Calculated properties

Crystal; Symmetry; Case; Theory; Remark; Result
12H polytype of cadmium diiodide; No. 164; free-standing 2D crystal, 1 layer; DFT-LDA; -; electron affinity 3.71 eV
SrPbCdO2Cl2; Cm; I substituting for Cl (next to 2 Cd and 2 Sr), 1 in 8; HSE06 hybrid DFT; -; substitution energy 1.07 eV
TaWMo6; P4/mmm; -; r2SCAN-L; -; density of states within about 0.4 eV of the Fermi level 0.507 states/eV per atom
Ta2WPt; Ama2; -; r2SCAN meta-GGA; -; volume 16.8 Å³ per atom
ScInSnF6; P3; sheet, 1 layer; rVV10; -; formation energy -2.90 eV per atom
TiPtS2Se2; No. 6; selenium-site tellurium (next to 1 Pt and 2 Ti), 1 in 8; r2SCAN+rVV10; -; "lattice constant a 5.919 Å; lattice constant b 3.559 Å; lattice constant c 5.951 Å; mean distance from the doped site to its 3 nearest neighbours 2.770 Å; change in volume per atom 1.400 %"
(110)-oriented Pd3Te2 surface; No. 63; 11.1 Å film; r2SCAN meta-GGA; -; "mean distance to the nearest neighbour 2.634 Å; distance between the film's outermost nuclei 9.855 Å; shortest distance between two atoms 2.555 Å"
PuRu2Si2; I4/mmm; (100) surface, 6.1 Å film; PET-OMat-S (machine-learned potential); -; surface energy 2.33 J/m²
(110)-oriented L21 GdAu2In surface; -; 4.9 Å film; r2SCAN meta-GGA; -; magnetic moment 1.82 μB per atom
Ba2RuAlO6; R-3m; neutral O vacancy (site 2 of 2), 40-atom cell; GGA-PBEsol; "not the ground state; doubtful: the moment doesn't fit the electron count, so bands are partly filled on this k-mesh"; "net spin moment of the cell 9.509 μB; largest spin moment on one atom 1.476 μB"
CaLa5; P4/mmm; Hf substituting for Ca, 1 in 4; r2SCAN meta-GGA; -; substitution energy 1.05 eV
Cd3ZnSe2Te2; No. 38; -; HSE06 hybrid DFT; -; "computed widest gap near the Fermi level 1.305 eV; computed gap between filled and empty levels 1.305 eV"
AgCu2; No. 139; -; HSE06 hybrid DFT; -; density of states within about 0.4 eV of the Fermi level 0.220 states/eV per atom
ZrCoBi; No. 216; -; MACE-MPA-0 (machine-learned potential); -; volume 20.0 Å³ per atom
Si4C3Ge; No. 31; neutral germanium vacancy, 32-atom cell, from the pure elements; HSE06 hybrid DFT; doubtful: it includes the strain energy of another functional's geometry; formation energy 0.47 eV
(001)-oriented SiSn surface; No. 95; 7.4 Å film, hydrogen-capped; vdW-DF-cx; -; computed band gap 1.67 eV